When TiN(100) [Fm-3m] on top of BP(100) [F-43m] is calculated with r2SCAN+rVV10, the shortest nearest-neighbor distance across the interface is 1.46 Å. We ran r2SCAN+rVV10 on W5Si3(100) [I4/mcm] on top of AlGaN2(010) [Pmc21] [wurtzite (10-10)] and found that its shortest nearest-neighbor distance across the interface is 1.91 Å and its interfacial dipole shift is 0.113 eV.